compound & case & functional & remark & stable charge state with the Fermi level at the VBM of monolayer MoS$_{2}$ [e] & lowest-energy charge state when the Fermi level is at the conduction band edge of the MoS$_{2}$ monolayer [e] \\
\hline
S vacancy plus F close to the interface between amorphous Al$_{2}$O$_{3}$ and a MoS$_{2}$ monolayer & interface 1, 1.5 Å deep in the monolayer MoS$_{2}$ & HSE06+D3(BJ) & one site in one model; shallow levels aren't counted & 1 & -1 \\